RuIrCu$_{3}$Al$_{5}$ (Cm)
functional: r2SCAN+SOC
remark: doubtful: it includes the strain energy of another functional's geometry
mixing energy relative to Ir$_{2}$Cu$_{3}$Al$_{5}$ and Ru$_{2}$Cu$_{3}$Al$_{5}$ in the C2/m structure: 2.829 meV/atom

Ru$_{3}$PtGa$_{4}$ (R$\bar{3}$m), Ge-for-Ga substitution (Ge$_\text{Ga}$) (14-fold site), 1/16 substitution
functional: PBEsol
substitutional energy: 0.1 eV

Pd5Au2Cu (Pbam), neutral Pd vacancy (site 1 of 3), 32-atom cell, from the pure elements
functional: optPBE-vdW
remark: doubtful: it includes the strain energy of another functional's geometry
energy of formation: 0.9 eV

Sc$_{6}$Si$_{2}$C (Fm$\bar{3}$m), (111)-oriented surface, 20.0 Å thick film
functional: r2SCAN
surface energy: 1.2 J m⁻²